Computed values

Q: What does r²SCAN give for α-V2O5 (space group Pmmn)?
A: The length of lattice vector a is 3.540 Å and the lattice constant b is 11.53 Å.
In the lab, it shows a = 11.51, c = 4.37 Å (single crystal, on the paper's own axes).

Q: What does HSE06 give for Sc5RuPd4 (space group P4/mmm) (remark: doubtful: it includes the strain energy of another functional's geometry)?
A: The E_form is -1.03 eV per atom.

Task: estimate the MS-B86bl result for Zr3Sc5Pb8 (space group Cm).
Answer: DOS near E_F (about ±0.4 eV) 0.583 states/eV per atom

Q: What does r2SCAN-L give for a Bi-on-Sb substitution (Bi_{Sb}) (site 2 of 3) in SbS (space group P-3m1) (on 1 of 18 sublattice sites)?
A: The calculated HOMO-LUMO energy gap ΔE_HL is 0.000 eV.

Q: What does r2SCAN+SOC give for Ge substituting for Ta in GdTaO4 (space group P2/c) (1 in 4)?
A: The net spin magnetisation per cell is 26.9 Bohr magnetons, the maximum local spin moment is 6.725 Bohr magnetons and the maximum on-site orbital magnetic moment (absolute value) is 0.013 Bohr magnetons.

Q: What does HSE06 give for the (010) surface plane of FeCoPt₂ (space group Cm) (film thickness 5.4 Å) (remark: doubtful: it includes the strain energy of another functional's geometry)?
A: The surface energy is 1.91 J/m^2.

Q: What does PBEsol give for IrAu2Zn5 (space group I4/mmm)?
A: The lowest q = 0 optical phonon frequency ν_opt (minus sign if imaginary) is 49.86 cm⁻¹.

Q: What does SevenNet-0 (machine-learned potential) give for a C-on-N substitution (C_{N}) in Sc₄Ge₂N (space group I4/mmm) (on 1 of 5 sublattice sites)?
A: The energy of substitution is 2.51 eV.

Q: What does r²SCAN give for a Te-on-P substitution (Te_{P}) (site 2 of 2) in Ga₄NP₂As (space group Cm) (on 1 of 8 sublattice sites)?
A: The energy of substitution is 1.25 eV.

Q: What does HSE06 give for the (110) surface plane of Pt₂Au (space group I4/mmm) (film thickness 4.0 Å)?
A: The DOS near E_F (about ±0.2 eV) is 0.956 states/eV per atom.

Q: What does HSE06+D3(BJ) give for a freestanding sheet of BaRh₂F₁₂ (space group P-1) (1-layer-thick film)?
A: The calculated E_gap is 2.03 eV.

Q: What does HSE06 give for a freestanding sheet of BiSb₃S₃Te₃ (remark: doubtful)?
A: The electron affinity is 4.44 eV.

Task: estimate the r2SCAN+rVV10 result for the (110) surface plane of MoRh₂Zn (space group P4/mmm) (film thickness 7.9 Å).
Answer: DOS near E_F (about ±0.2 eV) 0.718 states/eV per atom

Q: What does PET-MAD-S 1.6+D3(BJ) (machine-learned potential) give for CuInSnTeSe₃ (space group P1)?
A: The E_form is -0.43 eV per atom.

Q: What does optB88-vdW give for Nb₂Co₂GaBi (space group I-42d)?
A: The calculated largest energy gap near the Fermi level is 0.871 eV and the calculated HOMO-LUMO energy gap ΔE_HL is 0.871 eV.

Q: What does HSE06 give for an Ag-on-Nb substitution (Ag_{Nb}) in wolframite-type ScNbO₄ (space group P2/c) (on 1 of 4 sublattice sites)?
A: The length of lattice vector a is 4.788 Å, the lattice constant b is 5.641 Å, the unit cell dimension c is 5.118 Å, the ⟨d_NN⟩ (dopant site, 6-fold coordination) is 1.987 Å and the per-atom volume change ΔV/V_0 is -0.393 %.